Calculated properties

compound, case, theory, remark, result
the reaction H2O* → OH* + H* on Mo(321) precovered with 7.2 Cl per nm², 1.11 nm² cell, RPBE//rev-vdW-DF2, not checked against measurements, ΔE of reaction with adsorbates at infinite separation -1.11 eV
low quartz (SiO2), "zirconium substitutional on silicon neighboring a gallium substitutional on silicon, charge 0, spin 1/2, about C1 symmetry, nucleus: Zr with 4 O at 1.90 to 2.05 Å, part of the defect, 2.05 Å from the atom with the most spin", HSE06, "HSE06, which gave the structure, may spread the hole too far", ⁹¹Zr quadrupole coupling constant C_Q 21.5 MHz; electric field gradient asymmetry parameter 0.64; Voronoi spin population of the atom -0.006 electrons; s-orbital spin population in the atom's PAW sphere -0.001 electrons; PAW-sphere p spin population of the atom 0.002 electrons; d-orbital spin population in the atom's PAW sphere -0.010 electrons
(001)-oriented polar orthorhombic Hf0.5Zr0.5O2 (space group Pca2_1) between short-circuited (110)-oriented palladium electrodes, "8 cation planes in the ordered alloy film, lattice mismatch taken up by straining the fcc palladium, sharp-interface monodomain model, polarization relative to the cubic fluorite parent", LDA on r2SCAN+rVV10 geometries, the same calculation in HSE06 missed its lab check; an electrode reconstructed, E_C − E_F at the interface that the polarisation points away from 2.18 eV; electron Schottky barrier height with polarization pointing toward the interface 2.65 eV; hole barrier Φ_h at the interface with negative bound polarization charge 1.81 eV; hole injection barrier at the electrode to which the polarization points 1.33 eV
(2×1)-reconstructed Si0.5Ge0.5(100) surface with each dimer atom capped by a single H, "band of the rock of CH3 bonded to N (mixed with the rock of CH3 bonded to C; the higher in wavenumber of 2 such; 3 modes per cell) at the reacting site after the step Si-H* + Hf(NEtMe)4 → Si-Hf(NEtMe)3* + HNEtMe, 1.2 nm² per periodic cell", rev-vdW-DF2, one random arrangement of the alloy; the product may have lower forms, intensity-weighted mean harmonic frequency 1201 1/cm
"bare, unpassivated (10-10) GaN", "Cl atom (bonded to Al) of intact adsorbed AlCl3, coverage 1.01 × 10¹⁴ cm⁻²", r2SCAN+rVV10, "at best metastable, as a reacted form is lower", d_Cl-Al 2.15 angstrom; z − z(top heavy atom of the adsorbate-free surface) 2.6 angstrom
monoclinic HfO2 with a fluorinated (001) face carrying bridging fluorine at an areal density of 7.6 nm⁻², "C atom (bonded to H, N and C; one of 2 alike) of intact adsorbed pyridine, coverage 0.95 × 10¹⁴ cm⁻²", PBEsol ΔSCF on r2SCAN+rVV10 geometries, "its lab check passed, but had no case like this; one of several forms of this termination; the surface is metastable, as it has a lower form", "C 1s BE (vs. E_vac of the adsorbate-free surface, one-point calibration to experiment) 291.71 eV"
amorphous oxide of Ga and Zn in the atomic ratio 1:2, "O atom (bonded to 2 Ga and 2 Zn; 2.93 Å from the defect) at interstitial H (charge -1; as a hydroxyl; nearest metals Ga at 2.5 Å, Zn at 2.6 Å, Ga at 2.7 Å, Zn at 2.7 Å and Zn at 2.7 Å)", LAK on r2SCAN geometries, "such values missed their lab check; a learned potential made the glass; metals trap two of the electrons, and in HSE06 such forms are almost never as stable as charge +1", ¹⁷O NMR quadrupolar coupling parameter C_Q 4.32 MHz
"O/Ru(0001) at θ = 1/4 ML, hcp hollow sites, (2×2)", "band of the symmetric Ru-O stretch of O bonded to three Ru and Ti (the lower in wavenumber of 2 such; one mode per cell) at the reacting site after the step TiCl4 → TiCl3* + Cl*, 1.0 nm² per periodic cell", PBEsol, the product may have lower forms, average bond length for the stretching mode 2.159 angstrom
deprotonation of [Co(C2H3N3)2(H2O)4]²⁺ in water to give [Co(C2H2N3)(C2H3N3)(H2O)4]⁺ and H⁺, "ligand, in any protonation state: 1,2,4-triazole", r2SCAN-D4/SMD//B3LYP-D4 with no outer waters and a literature proton hydration energy, the same calculation in ωB97M-V/SMD missed its lab check; the method's mean absolute error on like measurements is 4.0 log units, −log₁₀ K_a (T = 25 °C) 5.8
amorphous Si52N56H16 (a model of Si-rich SiN:H at 13 at.% H concentration), "reaction Si-N + HCl → Si-Cl + H-N of one molecule with one Si-N bond, in the product, for one typical 1.75 Å Si–N bond, with the attacked Si bonded to 1 H and 3 N and the leaving N to 3 Si at 108° and 133° to the bond", r2SCAN+rVV10, the glass is a bond-switching model, "Si–N distance for the scissile bond (attacked to departing atom) 3.31 angstrom; Si(attacked)–Cl(molecule) distance 2.03 angstrom; Cl–H distance (Cl from the molecule, H the transferred atom) 2.66 angstrom; distance of the transferred hydrogen atom from the leaving nitrogen atom 1.01 angstrom"
0°-aligned CdCl2-on-HfSe2 heterobilayer with AbC-BcA stacking order, "bottom-up stacking notation, uppercase anions, strained into a commensurate 1×1 cell", rev-vdW-DF2, not checked against measurements; sensitive to the choice of valence shells, ΔE relative to AbC AbC stacking 10.11 meV per unit cell; vertical separation between the closest atomic planes of neighboring layers 3.117 angstrom
aluminum nitride (AlN), "rhenium substitutional on aluminum, defect charge +2, spin magnetic moment 2 μ_B", r2SCAN + T-matrix, not checked against measurements; the defect's scattering is probably a little low; a charged defect's resonance can depend on the cell's size; leaves out scattering by the defect's spin or reorientation, "lowest resonance frequency in phonon scattering from the phase shifts, including broad resonances 2.5 THz"
Si, "tellurium on a lattice site neighboring bismuth on a lattice site, charge 0, spin 1/2, about C3v symmetry, nucleus: Si with 3 Si at 2.33 to 2.34 Å and 1 Te at 2.58 Å, with the most spin, mean of 3 alike", HSE06, probably depends on the cell's size, Voronoi spin population of the atom 0.090 electrons; s-orbital spin population in the atom's PAW sphere 0.002 electrons; PAW-sphere p spin population of the atom 0.030 electrons
the reaction RhCp(CO)2* + O* → Rh(cyclo[CCHCHCHCH])(CO)2* + OH* on Rh(100), -, rev-vdW-DF2, "this method missed its lab check; an adsorbate's ring lies on the surface, and has nearly left its metal", reaction barrier referenced to the separately adsorbed reactants 1.26 eV
adsorbate-free Co (0001) facet, "C atom (bonded to H and 2 C, and to Co of the surface; C-C 1.43 to 1.44 Å, C-surface Co 2.36 Å; one of 2 alike) of intact adsorbed PhSH, coverage 1.19 × 10¹⁴ cm⁻²", r2SCAN on r2SCAN+rVV10 geometries, "at best metastable, as a reacted form is lower", "net Bader charge of the carbon atom in the ground state -0.23 e; Bader charge on C in the core-hole state, including the charge of the hole -1.23 e; ΔN_Bader of the adsorbate (core-hole state minus ground state, overestimates charge transfer) 0.87"
"uncharged 180° domain wall in an SnS-type monolayer of Pb2STe (Pb and S above, Pb and Te below)", "relaxation started from a wall between two rows, 10 cells per pair of walls", PBEsol, "not checked against measurements; the wall may be at a saddle, and functionals differ widely", "DW energy E_DW (negative if the striped state is preferred) 15.24 meV/Å; DW width, steepest-gradient estimate between rows 5.1 angstrom; ratio of the peak polar displacement between domain walls to that of the monodomain layer 1.02"